First-principles data

Ba3Sr3Ca [P63/m] / r²SCAN / site moments (Ca) -0.08 μB
Co1 Ru1 Zr2 [Fm-3m, No. 225] / r²SCAN / site moments (Zr) -0.13 μB / site moments (Co) 1.52 μB / site moments (Ru) 0.21 μB
Co8 Ti1 [I4/mmm, No. 139] / r²SCAN / site moments (Ti) -0.73 μB
Mn1 Na1 S4 Ti1 [P2/m, No. 10] / r²SCAN / site moments (Mn) 3.67 μB / site moments (Ti) 0.19 μB
Co1 Gd7 I12 [P1, No. 1] / r²SCAN+rVV10 / site moments (Co) -0.96 μB
Br3 Cr1 Tl1 [Pm-3m, No. 221] / r²SCAN+U+rVV10 / site moments (Cr) 3.66 μB
Ag1 F4 K1 Rb1 [Cmcm, No. 63] / r²SCAN / site moments (Ag) 0.56 μB
Al1 Co2 Ga1 Ni2 Ti2 [P-4m2, No. 115] / r²SCAN / site moments (Co) 1.40 μB / site moments (Ni) 0.63 μB
Ca1 Ni1 O3 [R-3c, No. 167] / r²SCAN+U / site moments (Ni) 0.85 μB / site moments (O) -0.28 μB
Mo1 O5 U1 [C2/c, No. 15] / r²SCAN+U / site moments (U) 0.20 μB / site moments (Mo) 1.02 μB
Fe3 Ir1 Ni6 [P2_1/m, No. 11] / r²SCAN / site moments (Ir) 0.64 μB
Ge2 Ru1 Sc6 [P-62m, No. 189] / r²SCAN / site moments (Ru) -0.09 μB
B2 Fe5 [Cmmm, No. 65] / r²SCAN / site moments (B) -0.05 μB
Fe2 Ni5 Pt2 [C2/m, No. 12] / r²SCAN / site moments (Fe) 3.14 μB / site moments (Pt) 0.32 μB
Ni1 Pt1 Zn2 [Fm-3m, No. 225] / r²SCAN / site moments (Ni) 0.32 μB / site moments (Pt) 0.06 μB
Au3 Ge4 La2 Ti1 [P-4m2, No. 115] / r²SCAN / site moments (La) 0.05 μB / site moments (Ti) 0.72 μB
Al4 Gd2 O15 Sr6 [C2, No. 5] / r²SCAN / site moments (Gd) 6.83 μB
Al3 Rh1 Ti2 [P6_3/mmc, No. 194] / r²SCAN / site moments (Ti) 0.97 μB / site moments (Rh) 0.12 μB
ytterbium oxyhydroxide [Pnma, No. 62] / r²SCAN / site moments (Yb) 0.94 μB
Fe1 Ni4 Rh1 [P6/mmm, No. 191] / r²SCAN / site moments (Fe) 3.26 μB / site moments (Ni) 0.87 μB / site moments (Rh) 0.70 μB
PuP4O12 [C2/m] / r²SCAN+U / site moments (Pu) 3.61 μB
Au2 Cl8 Re1 [P-1, No. 2] / r²SCAN+rVV10 / site moments (Au) -0.17 μB / site moments (Re) 1.17 μB
As1 Cr1 O6 Pa1 [P-31c, No. 163] / r²SCAN+U / site moments (Cr) 2.29 μB / site moments (As) -0.13 μB / site moments (O) -0.06 μB
CsNp(AsO4)2 [P-3] / r²SCAN+U / site moments (Np) 1.86 μB
Ag1 Sc1 Y4 [P4/mmm, No. 123] / r²SCAN / site moments (Sc) -0.73 μB
Fe1 O8 Sn1 Sr4 [P4/mmm, No. 123] / r²SCAN+U / site moments (Fe) 3.49 μB
Ni1 Pd3 Zn1 [C2/c, No. 15] / r²SCAN / site moments (Ni) 0.98 μB
Fe2CoSn3 [Cmmm] / r²SCAN / site moments (Fe) 2.69 μB / site moments (Co) 1.66 μB
Cl6 Cs1 Mg1 V1 [C2, No. 5] / r²SCAN+U+rVV10 / site moments (V) 1.75 μB
Fe8 W1 Zr3 [R3m, No. 160] / r²SCAN / site moments (W) 0.24 μB
As3 U1 Y2 [I4/mmm, No. 139] / r²SCAN / site moments (U) 2.32 μB
Am1 Pd2 [Fd-3m, No. 227] / r²SCAN / site moments (Am) 6.57 μB / site moments (Pd) -0.04 μB